{"formula": "ReMoSSe3", "sg": "P3m1", "xc": "PBE+D3(BJ)", "total magnetic moment per atom [μB/atom]": 0.00}
{"formula": "MoVS3Te", "case": "atomically thin sheet, -1.2% in-plane biaxial strain", "xc": "DFT (PBEsol)", "total magnetic moment per atom [μB/atom]": 0.00}
{"formula": "ordered AlTa0.5Nb0.5S4", "sg": "C2", "case": "+3% biaxial strain in (001), no Poisson relaxation", "xc": "RPBE", "theoretical band gap E_g [eV]": 1.49}
{"formula": "K2PdBr3Cl", "sg": "Amm2", "xc": "HSE06 hybrid DFT", "theoretical minimum vertical band gap [eV]": 2.551}
{"formula": "BiAl3O6", "sg": "R3", "xc": "r2SCAN meta-GGA", "bulk modulus B [GPa]": 196}
{"formula": "SrInGe", "sg": "Pnma", "xc": "MACE-MPA-0 (machine-learned potential)", "formation energy [eV per atom]": -0.45}
{"formula": "Sn2SSe3", "case": "sheet, on the lattice of W2SSe3", "xc": "r2SCAN meta-GGA", "remark": "doubtful: a control may not isolate what it is meant to, or may not be quite as described", "theoretical band gap E_g [eV]": 0.00}
{"formula": "Sn2GeSe6", "case": "sheet, +6% biaxial strain in its plane", "xc": "DFT (PBE)", "E_vac − E_VBM [eV]": 6.54}